rev-vdW-DF2 predicts that PtSSe (P3m1, no. 156) (external pressure of 6 GPa) has a density of states within about 0.4 eV of the Fermi energy of 0.265 states/eV per atom.
DFT-HSE06 gives ZnGeF6 (P-31c, no. 163) a calculated Eg (direct) of 7.048 eV.
DFT-PBEsol gives Ni4Pt4Cu (I4/mmm) (-3% biaxial strain in the (110) plane) an out-of-plane strain ε⊥ for the (110) orientation of 3.877 %.
DFT-HSE06 gives Hf6MnAsP (P-6, no. 174) (spin polarisation off) a calculated VBM–CBM gap of 0.00 eV.
DFT-PBEsol predicts that ScCr2AlO6 (R3, no. 146) has a GH of 106.8 GPa, a Young's modulus (Voigt–Reuss–Hill average) of 276.4 GPa, an elastic tensor component C11 of 368.1 GPa, an elastic tensor component C12 of 170.8 GPa, an elastic tensor component C13 of 155.4 GPa and an elastic tensor component C33 of 323.2 GPa.
DFT-PBEsol gives CuPt-ordered In2AsSb a cell volume per atom of 31.4 Å^3/atom.
DFT-HSE06 gives Li8Se3SO16 (P2) a cell volume per atom of 11.9 Å^3/atom.
rMS-RPBEl predicts that PdCu4Ag (F-43m) (remark: doubtful: it includes the strain energy of another functional's geometry) has an enthalpy of formation of 0.01 eV per atom.
DFT-r2SCAN gives NbCoNi2Al4 (P4/mmm, no. 123) an enthalpy of formation of -0.48 eV per atom.
DFT-HSE06 gives CaZrN2 (I41/amd, no. 141) (remark: doubtful: it includes the strain energy of another functional's geometry) an enthalpy of formation of -1.55 eV per atom.
rVV10 gives VNb2WSe8 (Pmm2, no. 25) a bulk modulus B0 of 46 GPa.
DFT-PBEsol predicts that NiZn2Ga (P63/mmc, no. 194) has a cell volume per atom of 13.6 Å^3/atom.
PET-MAD-S 1.6 (machine-learned potential) gives Mg2Cd2ZnTe5 (R3m, no. 160) an enthalpy of formation of -0.60 eV per atom.
r2SCAN+rVV10 predicts that α-TiCr2 (external pressure of 12 GPa) has a calculated VBM–CBM gap of 0.00 eV.
DFT-PBEsol gives Sn2GeC5 (Imm2, no. 44) a density of states within about 0.4 eV of the Fermi energy of 0.285 states/eV per atom.
rVV10 predicts that C18Br2F10N2S2 (P21/c, no. 14) (external pressure of 8 GPa) has a calculated Eg (direct) of 1.480 eV.